Zn₅O₂F₆ (No. 212) by HSE06 -> calculated band gap 4.05 eV
BiHgO₂Cl (No. 15) by r2SCAN+D4 -> calculated band gap 2.30 eV
MgNb₈C₆As₄ (No. 10) by r2SCAN -> calculated band gap 0.00 eV
KBa7Bi2SbTe3 (P21/m) by HSE06 -> calculated band gap 1.59 eV